Computed values

formula; system; method; remark; result
P solute at the Σ9(114)[11̄0] STGB in fcc Rh; substituting on the most open Rh site, one solute atom per 1.23 nm²; DFT (r2SCAN); this method missed its lab check; segregation energy from a substitutional site in bulk Rh (negative if bound) -0.40 eV
Cl at the coincidence interface of Rh(111) with N-terminated TiN(111); substituting on the most open Rh site, one solute atom per 1.00 nm², matched at 16:13 surface cells, rotated by 13.9°, TiN strained by -0.4% and -0.4%; DFT (r2SCAN); "not checked against measurements; an idealized interface, with no sites tried inside the TiN"; segregation energy from a substitutional site in bulk Rh (negative if bound) -0.31 eV
Co segregant at the coincidence interface between Rh(111) and β-Si₃N₄(0001); one solute atom per 1.56 nm², matched at 25:3 surface cells, rotated by 30°, Si3N4 strained by 2% and 2%; DFT (r2SCAN); "not checked against measurements; an idealized interface, with no sites tried inside the Si3N4"; segregation energy from a substitutional site in bulk Rh (negative if bound) (most stable site) -0.33 eV